Computed values

AgMo [Cmmm] | GGA-PBEsol | formation energy per atom: 0.47 eV/atom
Hf2ThO6 [C2/m] | GGA-PBEsol | bulk modulus K: 144 GPa
LaN [Fm-3m], constrained to the InN lattice | rev-vdW-DF2 | DOS at the Fermi level: 0.378 states/eV per atom | Fermi-surface average of vF: 7.005 10⁵ m/s
GaInS3 [C2/m], +1% biaxial strain parallel to (100) | GGA-PBE | longest Ga–neighbour distance in the first coordination sphere: 2.359 Å | out-of-plane strain normal to (100): -1.679 %